Calculated properties

With r²SCAN+rVV10//rev-vdW-DF2, we obtain for the reaction Ir(EtCp)(cod)* → Ir(EtCp)* + cod* on Ir(211) precovered with 7.7 O per nm² (1.82 nm² cell, cod: 1,5-cyclooctadiene) (remark: the same calculation in rev-vdW-DF2 missed its lab check on clean surfaces' barriers; any barrier to entering the layer is left out) an apparent activation energy relative to the gas-phase reactant of -1.46 eV.

Calculations on SiH₄* → SiH₃* + H* on Rh(111) with 2.5 nm⁻² of preadsorbed N,N'-dimethylacetamidinate (1.57 nm² cell, Me-amd: N,N'-dimethylacetamidinate) with rev-vdW-DF2 (remark: this method missed its lab check on clean surfaces' barriers; the path may rise further; only an estimate, as no saddle converged) yield an apparent activation energy relative to the gas-phase reactant of -0.05 eV.

Calculations on the reaction Ru(C2H5)Cp(CO)2* → Ru(C2H5)(CO)2* + (Cp)* on Ru(10-15) precovered with 4.1 C2H5 per nm² (surface cell area 1.69 nm²) with optB88-vdW//rev-vdW-DF2 (remark: the same calculation in rev-vdW-DF2 missed its lab check on clean surfaces' barriers; the barrier may be far too high, as the path may not begin at the reactant's lowest pose; the saddle has no imaginary mode on a rigid slab; any barrier to entering the layer is left out; DFT didn't follow the whole path) yield an apparent activation energy relative to the gas-phase reactant of -0.97 eV.

With rev-vdW-DF2, we obtain for the reaction MoO2(acac)2* → MoO2(CH3C(O)CC(CH3)O)(acac)* + H* on Mo(110) precovered with 9.1 NH per nm² (1.75 nm² cell, acac: acetylacetonate) (remark: this method missed its lab check on clean surfaces' barriers; the layer has a lower arrangement that the search missed; the layer rearranges into a higher form than its reference, and a lower one may exist; any barrier to entering the layer is left out) an apparent activation energy relative to the gas-phase reactant of -4.05 eV.